Ba4TeSeH4 (Cmmm, #65)
functional: LDA
G_H: 20.13 GPa
polycrystalline Young's modulus (Hill): 52.12 GPa
highest Gamma-point phonon wavenumber of the calculated cell: 893.6 1/cm
Hill-averaged Poisson ratio: 0.295
isotropic aggregate V_P: 3.607 km s⁻¹
transverse acoustic velocity v_T in polycrystalline form: 1.946 km s⁻¹

Ag2Ga2GeO6 (C2/m, #12)
functional: MACE-MPA-0 (machine-learned potential)
G_H: 39.44 GPa
polycrystalline Young's modulus (Hill): 105.4 GPa
highest Gamma-point phonon wavenumber of the calculated cell: 613.6 1/cm
Hill-averaged Poisson ratio: 0.336
isotropic aggregate V_P: 5.186 km s⁻¹
transverse acoustic velocity v_T in polycrystalline form: 2.579 km s⁻¹

Cs2AgPbCl6 (Fm-3m)
functional: SevenNet-0 (machine-learned potential)
G_H: 5.67 GPa
polycrystalline Young's modulus (Hill): 15.63 GPa
c11: 28.72 GPa
c12: 17.60 GPa
c44: 5.75 GPa
Hill-averaged Poisson ratio: 0.378

Ga2Ge2O7 (C2/m, #12)
functional: SevenNet-0 (machine-learned potential)
G_H: 46.10 GPa
polycrystalline Young's modulus (Hill): 125.6 GPa
Hill-averaged Poisson ratio: 0.362
isotropic aggregate V_P: 6.456 km s⁻¹
transverse acoustic velocity v_T in polycrystalline form: 3.003 km s⁻¹
Debye temperature from elastic wave velocities: 443.4 K

strontium silver germanide (SrAg4Ge2) (Cmmm, #65)
functional: PET-OMat-S (machine-learned potential)
G_H: 22.07 GPa
polycrystalline Young's modulus (Hill): 59.12 GPa
Hill-averaged Poisson ratio: 0.339
isotropic aggregate V_P: 3.477 km s⁻¹
transverse acoustic velocity v_T in polycrystalline form: 1.714 km s⁻¹
Debye temperature from elastic wave velocities: 207.7 K

cobalt palladium platinum selenide (CoPd2PtSe6) (R-3, #148)
functional: PET-OMat-S (machine-learned potential)
G_H: 23.17 GPa
polycrystalline Young's modulus (Hill): 60.26 GPa
c11: 102.1 GPa
c12: 49.37 GPa
c13: 31.61 GPa
c33: 54.70 GPa

InGa4AlN3As3 (P3, #143)
functional: PET-OMAD-S (machine-learned potential)
G_H: 38.76 GPa
polycrystalline Young's modulus (Hill): 102.5 GPa
highest Gamma-point phonon wavenumber of the calculated cell: 545.8 1/cm
energy of mixing ΔE_mix (reference states: Ga5AlN3As3 and In5AlN3As3, both in space group P31m): -67.40 meV per atom
Hill-averaged Poisson ratio: 0.322
theoretical Vickers hardness (H_v, empirical model): 5.853 GPa

Mg4Se2IBr3 (Cm, #8)
functional: PET-OMAD-S+D3(BJ) (machine-learned potential)
G_H: 19.62 GPa
polycrystalline Young's modulus (Hill): 49.40 GPa
highest Gamma-point phonon wavenumber of the calculated cell: 329.0 1/cm
energy of mixing ΔE_mix (reference states: Mg2SeI2 and Mg2SeBr2, both in space group P-3m1): 3.005 meV per atom
Hill-averaged Poisson ratio: 0.259

HfNb2Pd15Si3 (Cmmm)
functional: PET-OMAD-S (machine-learned potential)
G_H: 74.03 GPa
polycrystalline Young's modulus (Hill): 196.4 GPa
highest Gamma-point phonon wavenumber of the calculated cell: 346.2 1/cm
energy of mixing ΔE_mix (reference states: NbPd5Si and HfPd5Si, both in space group P4/mmm): -2.864 meV per atom
Hill-averaged Poisson ratio: 0.327
isotropic aggregate V_P: 5.175 km s⁻¹

indium gallium niobium oxide (InGaNb2O8) (P2, #3)
functional: GGA-PBEsol
G_H: 68.21 GPa
polycrystalline Young's modulus (Hill): 182.6 GPa
highest Gamma-point phonon wavenumber of the calculated cell: 796.5 1/cm
energy of mixing ΔE_mix (reference states: InNbO4 and GaNbO4, both in space group P2/c): 13.28 meV per atom
Hill-averaged Poisson ratio: 0.339
isotropic aggregate V_P: 6.779 km s⁻¹

TiMo2SiC4 (P3m1)
functional: PET-OMAD-S (machine-learned potential)
remark: doubtful: it relaxed to a cell whose proportions differ from the given one's by over 8%
G_H: 58.39 GPa
polycrystalline Young's modulus (Hill): 160.1 GPa
c11: 295.1 GPa
c12: 150.2 GPa
c13: 153.6 GPa
c33: 367.3 GPa

Pd2SiGe5P4 (P1, #1)
functional: PET-MAD-S 1.6 (machine-learned potential)
G_H: 53.13 GPa
polycrystalline Young's modulus (Hill): 133.7 GPa
highest Gamma-point phonon wavenumber of the calculated cell: 382.6 1/cm
energy of mixing ΔE_mix (reference states: PdSi3P2 and PdGe3P2, both in space group P1): 16.16 meV per atom
Hill-averaged Poisson ratio: 0.258
isotropic aggregate V_P: 5.472 km s⁻¹

LaPt2Ni3 intermetallic (P6/mmm, #191)
functional: PET-OMat-S (machine-learned potential)
G_H: 61.75 GPa
polycrystalline Young's modulus (Hill): 162.3 GPa
c11: 214.2 GPa
c12: 111.5 GPa
c13: 96.76 GPa
c33: 277.0 GPa

Hf4Ni7PdSn4 (P-43m)
functional: PET-OMat-S (machine-learned potential)
G_H: 45.40 GPa
polycrystalline Young's modulus (Hill): 123.7 GPa
highest Gamma-point phonon wavenumber of the calculated cell: 194.3 1/cm
energy of mixing ΔE_mix (reference states: HfPd2Sn and HfNi2Sn, both in space group Fm-3m): 11.36 meV per atom
Hill-averaged Poisson ratio: 0.362
isotropic aggregate V_P: 4.319 km s⁻¹

barium iridium oxide (Ba3IrO7) (P4/mbm, #127)
functional: SevenNet-0 (machine-learned potential)
G_H: 22.43 GPa
polycrystalline Young's modulus (Hill): 60.62 GPa
c11: 74.78 GPa
c12: 62.05 GPa
c13: 57.10 GPa
c33: 120.3 GPa

TaAu2Cu (P4/mmm)
functional: PET-OMat-S (machine-learned potential)
G_H: 46.14 GPa
polycrystalline Young's modulus (Hill): 125.9 GPa
c11: 200.1 GPa
c12: 124.7 GPa
c13: 140.3 GPa
c33: 176.0 GPa

zirconium vanadium antimonide (ZrVSb) (I4/mmm, #139)
functional: PET-OMAD-S (machine-learned potential)
G_H: 42.16 GPa
polycrystalline Young's modulus (Hill): 114.3 GPa
c11: 153.2 GPa
c12: 125.7 GPa
c13: 109.0 GPa
c33: 199.5 GPa

CaAsP2 (P-1, #2)
functional: r²SCAN
G_H: 31.87 GPa
polycrystalline Young's modulus (Hill): 79.73 GPa
Hill-averaged Poisson ratio: 0.251
isotropic aggregate V_P: 5.314 km s⁻¹
transverse acoustic velocity v_T in polycrystalline form: 3.064 km s⁻¹
Debye temperature from elastic wave velocities: 363.5 K

Ru3OsTe4Se4 (C2/m, #12)
functional: PET-MAD-S 1.6 (machine-learned potential)
G_H: 74.67 GPa
polycrystalline Young's modulus (Hill): 183.1 GPa
highest Gamma-point phonon wavenumber of the calculated cell: 254.3 1/cm
energy of mixing ΔE_mix (reference states: OsTeSe and RuTeSe, both in space group P2/m): -0.165 meV per atom
Hill-averaged Poisson ratio: 0.226
isotropic aggregate V_P: 4.933 km s⁻¹

Nb2TaVGe4Sb4 (I4mm, #107)
functional: PET-OMat-S (machine-learned potential)
G_H: 71.72 GPa
polycrystalline Young's modulus (Hill): 179.0 GPa
highest Gamma-point phonon wavenumber of the calculated cell: 260.5 1/cm
energy of mixing ΔE_mix (reference states: NbVGe2Sb2 and NbTaGe2Sb2, both in space group P4mm): 2.956 meV per atom
Hill-averaged Poisson ratio: 0.248
isotropic aggregate V_P: 4.966 km s⁻¹

LuScTa2O8 (P2)
functional: r²SCAN
G_H: 70.37 GPa
polycrystalline Young's modulus (Hill): 185.7 GPa
energy of mixing ΔE_mix (reference states: ScTaO4 and LuTaO4, both in space group P2/c): 9.710 meV per atom
Hill-averaged Poisson ratio: 0.319
isotropic aggregate V_P: 5.720 km s⁻¹
transverse acoustic velocity v_T in polycrystalline form: 2.947 km s⁻¹

Sr2Mg5Ag5 (Pmmm)
functional: SevenNet-0 (machine-learned potential)
G_H: 19.26 GPa
polycrystalline Young's modulus (Hill): 50.69 GPa
Hill-averaged Poisson ratio: 0.316
isotropic aggregate V_P: 3.837 km s⁻¹
transverse acoustic velocity v_T in polycrystalline form: 1.991 km s⁻¹
Debye temperature from elastic wave velocities: 230.6 K

MgCdSSe (Pmc2_1, #26)
functional: r²SCAN
G_H: 17.21 GPa
polycrystalline Young's modulus (Hill): 46.82 GPa
Hill-averaged Poisson ratio: 0.360
isotropic aggregate V_P: 4.434 km s⁻¹
transverse acoustic velocity v_T in polycrystalline form: 2.073 km s⁻¹
Debye temperature from elastic wave velocities: 235.5 K

RbSrCl2Br (P4/mbm, #127)
functional: GGA-PBEsol
G_H: 9.43 GPa
polycrystalline Young's modulus (Hill): 24.60 GPa
c11: 30.00 GPa
c12: 20.25 GPa
c13: 8.60 GPa